First-principles data

With PBE, we obtain for W2MoO9 [Cmmm] (-1% biaxial strain in the (001) plane) an energy relative to the unstrained cell of 4.670 meV/atom and a mean in-plane stress, positive in tension of -4.570 GPa.
With PBE+D3(BJ), we obtain for InSn [P63/mmc] a volume of 29.1 Å³ per atom.
With r2SCAN+D3(BJ)-ATM, we obtain for MgHfSi2O7 [C2] (+2.4% biaxial strain in the (010) plane, other dimensions held) a mean electron effective mass of 0.61 electron masses.
Calculations on ordered W0.75Mo0.25S2 [Imm2] (+0.8% biaxial strain in the (010) plane) with PBE+D3(BJ) yield a longest distance from S to its first shell of neighbours of 2.413 Å and a strain normal to the (010) plane of -0.253 %.
With PBEsol, we obtain for Ba2BiTaO6 [Pmm2] a mean electron effective mass of 1.01 electron masses.
With PBE+D3(BJ), we obtain for Sn3SSe5 [P3m1] (-3% uniaxial strain along [0001]) an energy relative to the unstrained cell of 2.368 meV/atom and a uniaxial stress, positive in tension of -0.918 GPa.
Calculations on Cd5BeS3Se3 [P3m1] with MACE-MPA-0 (machine-learned potential) yield a bulk modulus of 49 GPa.
Calculations on ordered NbAs0.25P0.75 [P1] with LDA yield an energy relative to the C2 order of -3.764 meV/atom.